DFT results

GGA-PBEsol run on trigonal ordered MgS0.5Te0.5 (P3m1) finished: lowest q = 0 optical phonon frequency ν_opt (minus sign if imaginary) = 60.40 1/cm, orientation-averaged phonon thermal conductivity at 300 K = 8.606 W/(m K), κ_L (⊥ c, 300 K) = 9.302 W/(m K), κ_L along the c axis at 300 K = 7.214 W/(m K), isotopically pure lattice thermal conductivity κ_pure at 300 K, averaged over x, y and z = 8.917 W/(m K)
r2SCAN meta-GGA run on monoclinic calcium cadmium zinc oxide Ca2Cd3ZnO6 (C2) finished: electron effective mass = 0.35 m_0